| Compound | Space group | Case | Method | Remark | Vacuum work function [eV] | measured |
|---|---|---|---|---|---|---|
| Ag | - | (111) slab, about 9 Å thick | WC | - | 4.64 | - |
| Al3 Cu1 Ti1 | P3m1 | (11$\bar{2}$0) slab, 6.2 Å film | PBEsol | - | 4.30 | - |
| Nb1 S2 Te2 Zr1 | P2/m | atomically thin sheet, 2 layers | r²SCAN+rVV10 | - | 4.92 | - |
| hcp Pt | P6$_3$/mmc | (10$\bar{1}$0) slab, 12.0 Å film | PBE | - | 5.58 | Pt (Fm-3m): work function 5.3 eV (electrode metal) |
| L12 AuTi$_3$ | - | (111) slab, 13.9 Å film | r2SCAN | - | 4.34 | - |
| Ni1 Ru1 | R$\bar{3}$m | (11$\bar{2}$0) slab, 5.2 Å film | PBE | - | 4.55 | - |
| ordered In$_{0.5}$Ga$_{0.5}$Te | - | Ge replacing Ga (GeGa) in a sheet, 25% Ge | MS2 | doubtful | 4.30 | - |
| Ge2 Pb1 Si1 | Pmn2$_1$ | (010) slab, 8.5 Å film | r²SCAN+SOC | - | 4.07 | - |